Computed values

crystal & space group & case & theory & remark & electron band mass [m_e] \\
\hline
ScGeSbS4 & R3m & - & rev-vdW-DF2 & doubtful: the gap is so narrow that the bands may be inverted & 0.92 \\
LaSF & P4/nmm & +1% biaxial strain in the (001) plane, other dimensions held & DFT (PBEsol) & - & 0.45 \\
LiAlO2 & P63/mmc & - & r2SCAN meta-GGA & - & 0.51 \\
Lu$_{3}$Cu$_{3}$SeS$_{5}$ & P31m & +4.5% shear strain between [1-100] and [11-20] & DFT (PBEsol) & doubtful & 0.60 \\